r²SCAN gives CuRh3O6 [R3, no. 146] a local magnetic moment on Cu of 0.74 μB. r²SCAN predicts that BaCrCuAs2 [I-4m2, no. 119] has a local magnetic moment on Cr of 3.07 μB, a local magnetic moment on Cu of -0.07 μB and a local magnetic moment on As of -0.15 μB. r²SCAN+U gives Ba2Cu2RhO6 [C2/m, no. 12] a local magnetic moment on Cu of 0.46 μB and a local magnetic moment on Rh of 0.71 μB. r²SCAN gives Rb2Li2PuO6 [R-3m, no. 166] a local magnetic moment on Pu of 0.06 μB. r²SCAN+rVV10 gives NaHgNpCl6 [P312] a local magnetic moment on Hg of 0.28 μB and a local magnetic moment on Np of 3.10 μB. r²SCAN gives Ce6CrSi2S14 [P1] a local magnetic moment on Cr of 3.30 μB. r²SCAN+rVV10 gives Cs2PaPuS4 [P2/m] a local magnetic moment on Pa of 1.02 μB and a local magnetic moment on Pu of 5.00 μB. r²SCAN+U predicts that CaCrF5 [P2_1/c, no. 14] has a local magnetic moment on Cr of 2.36 μB. r²SCAN predicts that Cu6OF11 [P1] has a local magnetic moment on O of 0.33 μB. r²SCAN predicts that Hf2TiFe2Pd2As4 [Pm, no. 6] has a local magnetic moment on Ti of -0.25 μB. r²SCAN+U predicts that RbPb2NpI8 [P2/m, no. 10] has a local magnetic moment on Np of 3.87 μB. r²SCAN gives CaLaOsO6 [P312, no. 149] a local magnetic moment on Os of 0.45 μB.